Computed values

formula  space group  case  theory  remark  ²⁷Al isotropic hyperfine coupling constant [MHz]  b(²⁷Al) = (A∥ − A_iso)/2 [MHz]
θ-aluminum oxide  C2/m, #12  Hf replacing Al neighboring a vacant Al site (Hf_{Al}–Va_{Al}), charge +1, spin 3/2, on the Al site with 4 O at a mean 1.77 Å and the Al site with 4 O at a mean 1.77 Å, about Cs symmetry, nucleus: Al with 6 O at 1.81 to 2.01 Å, 3.51 Å from the atom with the most spin  HSE06  the ground state is unsure; the isotropic part lacks core polarization  -7.42  0.49